Computed values

TlI, sheet, +1.5% biaxial strain in its plane
functional: r2SCAN+rVV10
remark: without LO-TO splitting
highest zone-center phonon frequency: 92 cm-1

Ga$_2$AlN$_3$ (gallium aluminum nitride) (space group P6$_3$mc)
functional: PBE+D3(BJ)
mean electron effective mass: 0.22 m_e